Simulation summary

Formula; Space group; System; Method; Remark; Migration barrier at -2% biaxial strain in the (111) plane in the most favourable orientation [eV]
Au; Fm-3m; Mo migration by the vacancy mechanism, path: the lowest for long-range travel, on Au's site, paired with a vacancy of Au; DFT-PBEsol; "it may have changed its form; this method missed its lab check"; 1.669